Simulation summary

At the PBEsol on HSE06 geometries level, the tungsten-vacancy pair (W(Hf)–V(O)) in ordered Hf₀.₅Zr₀.₅O₂ [Pc] (polar orthorhombic phase, Hf and Zr in alternate (001) planes, charge -1, spin 1/2, on the O site with 1 Hf and 2 Zr at a mean 2.11 Å, about C1 symmetry, nucleus: Zr with 6 O at 2.15 to 2.40 Å and 1 W at 2.81 Å, 2.81 Å from the atom with the most spin) (remark: not checked against measurements; this charge is never the stable one; the ground state is unsure) shows a ⁹¹Zr quadrupole coupling constant CQ of -48.0 MHz.
At the r2SCAN+rVV10 level, initially unpassivated ruthenium (101̄0) surface with bromine adsorbed to an areal density of 6.5 atoms/nm² (0.92 nm^2 surface supercell) (remark: from a provisional projection; r2SCAN+rVV10's magnetism here may be an artefact) shows an average Br–Ru ICOHP of added Br bonded to 3 Ru of -1.57 eV and a mean bromine–ruthenium bond order (ICOBI) for added bromine bound to 3 Ru of 0.25.
According to HISS + one-dimensional multiphonon theory with HSE06 coupling, iron incorporated on the titanium sublattice in anatase TiO₂ [I4₁/amd] (overall spin moment 5 μB when the defect charge is -1, 4 μB when it is -2) (remark: such values missed their lab check badly, and real capture can be far faster) has an electron-capture cross section of the -1 charge state at 300 K, direct multiphonon process of 8.5e-15 cm².
According to HISS, S on Si's site with added H near the interface of SiO2 on Si(001) (model 3) (3.7 Å into the Si from interface 1) (remark: one site in one model; not checked against measurements) has a passivation energy relative to H₂ molecules (negative if exothermic) with the Fermi level at Si midgap of -0.73 eV.
According to PBEsol on r2SCAN geometries, Ti solute in NiSi₂ [Fm3̄m] (element-rich limits at μi = μi(pure element) or where a vacancy formation energy reaches zero, other compounds neglected) (remark: not checked against measurements; this route is in doubt) has an equilibrium Ea for interstitial diffusion from the ground-state site, Ni-rich of 5.20 eV and an equilibrium Ea for interstitial diffusion from the ground-state site, Si-rich of 4.85 eV.
According to r2SCAN with semicore states, an O atom (bonded to 1 In and 2 Ga at 1.87 to 2.11 Å) in amorphous indium-gallium oxide (1:2 In:Ga) (defect-free quenched configuration #3) (remark: such values missed their lab check; a learned potential made the glass) has a nuclear quadrupole coupling constant C_Q of ¹⁷O of 6.11 MHz.
According to rev-vdW-DF2, solid Re(C12H21N2)O3 (C12H21N2 has SMILES Cc1c(C(C)(C)C)n[n-]c1C(C)(C)C) (molecular solid crystallizing in P21/c, primitive cell containing 4 formula units) has a mean Re-O bond length of 1.738 Å, a mean Re-N bond length of 2.079 Å, an intermolecular d_min(C···H) of 2.69 Å, an intermolecular d_min(O···N) of 2.98 Å, a shortest intermolecular H···H distance of 2.25 Å and a shortest intermolecular Re···Re distance of 3.94 Å.
According to HSE06 ΔSCF on r2SCAN geometries, a hydroxyl's O at interstitial H (charge -1; with two electrons trapped on metals) in amorphous indium-gallium oxide (3:1 In:Ga) (remark: a learned potential made the glass; without the cell's charged background, about 0.2 eV higher per unit of positive charge; most sites may ionize in a larger cell; some sites aren't minima in HSE06; some sites include a lasting rearrangement of the glass; most sites are probably less stable than at charge +1) has a chemical shift of the O 1s binding energy with respect to its average in the defect-free film, averaged over the 4 O atoms bound to 1 In and 1 Ga of 0.68 eV.
According to RPBE ΔSCF on r2SCAN+rVV10 geometries, a C atom (bonded to 3 H and C) of intact adsorbed EtNH2 on bare NiAl(110) (coverage 1.08 per nm²) (remark: not checked against measurements; the hole is probably overscreened in this small cell; a charge-transfer final state, so the main line may lie higher) has a core-level C 1s binding-energy shift (relative to C bonded to 3 H and C in gaseous EtNH2, after adding the adsorbate-free surface's work function) of 0.18 eV.
At the DD-r2SCAN level, bismuth incorporated on the yttrium sublattice in cubic Y₂O₃ [Ia3̄] (Y site, CN = 6 (O), d_avg = 2.28 Å, M = 1 μB (q = +1), 0 μB (q = 0)) (remark: one charge is never the lowest (negative U); such barriers missed their lab check, and real ones can be far lower) shows a classical electron-capture energy barrier from the crossing of the configuration-coordinate curves, initial charge +1 of 2.39 eV.
At the r2SCAN+rVV10 level, H₂O₂ adsorbate on chlorinated P2_1/c HfO₂(1̄11), 2.3 terminal and 6.9 bridging Cl nm⁻² (molecular adsorbate, areal density 0.76 nm⁻²) shows an E_def(surface) of 0.10 eV, an adsorbate preparation energy of 0.01 eV, an adsorbate-surface interaction energy E_int at the adsorbed geometry of -0.56 eV, a ΔEc,nl on adsorption (nonlocal dispersion term) of -0.16 eV, a change in zero-point energy upon adsorption of 0.05 eV and a highest normal-mode wavenumber of the adsorbate in the harmonic approximation of 3756 cm⁻¹.
According to LC-ωPBE, a dangling bond on a Ge atom bound to three Si atoms in the vicinity of the unstrained Si₀.₇₅Ge₀.₂₅(001)–SiO₂ interface (0.5 Å into the Si0.75Ge0.25 from interface 2, total charge 0, reaction: Ge• + NH3 → Ge-NH2 + H) (remark: one path at one site in one model; the bonds that change differ from those named; the released atom ends up bonded, not free; an end point may not be fully relaxed; the products have a lower arrangement; not checked against measurements) has a barrier height for the reverse reaction of 0.55 eV.